Computed values

As3 Sr2 Zn2 in C2/m, no. 12 by AM05 => calculated E<sub>LUMO</sub> − E<sub>HOMO</sub> 0.000 eV